Computed values

| formula | space group | system | functional | result |
|---|---|---|---|---|
| monoclinic hafnium dioxide | P2$_1$/c | Lu atom occupying a Hf lattice site next to a Sc atom occupying a Hf lattice site | HSE06 hybrid DFT | total magnetic moment in charge state 0 0 μ_B; total magnetic moment in charge state -2 0 μ_B |
| wurtzite gallium mononitride | - | B atom occupying a Ga lattice site next to a Mg atom occupying a Ga lattice site | HSE06 hybrid DFT | total magnetic moment in charge state 0 1 μ_B; total magnetic moment in charge state -1 0 μ_B |